Calculated properties

the gas-phase ion-pair formation e⁻ + V(NMe2)4 → V(NMe2)3⁻ + NMe2⁺ (rearranged) + e⁻
functional: B2GP-PLYP-D3(BJ)//ωB97X-D3(BJ)
remark: not checked against measurements
0 K thermochemical threshold energy: 8.60 eV

bare Ir(111), band of the skeletal bend at B bonded to two F and Ir (mixed with the Ir-B stretch of B bonded to two F and Ir; symmetric B-F stretch of F bonded to B; the higher in wavenumber of 2 such; one mode per cell) at the reacting site before the step F* + BF2* → BF3 (earlier: BF3 dissociates at its bond to F), 1.0 nm² cell
functional: rev-vdW-DF2
remark: not checked against measurements
IR intensity per cell with the field normal to the surface: 28 km/mol